With r2SCAN+SOC, we obtain for Ba3Rh6Zn2Cd intermetallic (space group C2/m) (remark: doubtful: it includes the strain energy of another functional's geometry) a mixing energy relative to BaRh2Zn and BaRh2Cd in the R-3m structure of 8.156 meV/atom.